| Formula | Symmetry | Theory | Theoretical minimum vertical gap between the valence and conduction bands [eV] | Theoretical band gap including spin-orbit coupling [eV] |
|---|---|---|---|---|
| TlMgGaO4 | R3m | r²SCAN | 1.51 | 1.44 |